Calculated properties

the reaction CHCHCHCHC* + O* → CCHCHCHC* + OH* on Ru(0001)
functional: harmonic transition-state theory on optB88-vdW//rev-vdW-DF2
remark: the same calculation in rev-vdW-DF2 missed its lab check on barriers
log10 of the forward rate constant in s⁻¹ at 200 °C, per site at unit coverages: -0.9
log10 of the forward rate constant in s⁻¹ at 300 °C, per site at unit coverages: 1.7
log10 of the forward rate constant in s⁻¹ at 400 °C, per site at unit coverages: 3.4
log10(k_rev/s⁻¹) at 300 °C, per site at unit coverages: 3.8

the reaction CH3CHC(O)CCHC* + O* → CH2CHC(O)CCHC* + OH* on Mo(110)
functional: harmonic transition-state theory on optB88-vdW//rev-vdW-DF2
remark: the same calculation in rev-vdW-DF2 missed its lab check on barriers
log10 of the forward rate constant in s⁻¹ at 200 °C, per site at unit coverages: -1.2
log10 of the forward rate constant in s⁻¹ at 300 °C, per site at unit coverages: 1.2
log10 of the forward rate constant in s⁻¹ at 400 °C, per site at unit coverages: 3.0
log10(k_rev/s⁻¹) at 300 °C, per site at unit coverages: 7.1